We ran r2SCAN on ZrAsSe [P4/nmm, #129] and found that its crystal density is 6.83 g/cm^3, its formation energy with respect to competing phases is 89 meV/atom, its cohesive energy per atom is 4.89 eV/atom and its total DOS at the Fermi energy is 0.36 per eV per atom. We ran HSE06 on MgCd2ZnTe4 [I-4, #82] and found that its calculated lowest direct bandgap is 2.12 eV and its calculated band gap with SOC is 1.82 eV. We ran r2SCAN on K2SiTe5 [I4/mcm] and found that its r2SCAN electronic dielectric constant is 15.86. When Ag3Tl3P2 [R-3m, #166] is calculated with r2SCAN+rVV10, the volume is 23.7 A^3/atom.